DFT results

Q: What does LDA give for GaVO2Se2 [P-6m2] (remark: doubtful: it includes the strain energy of another functional's geometry)?
A: The E_f is -1.12 eV per atom.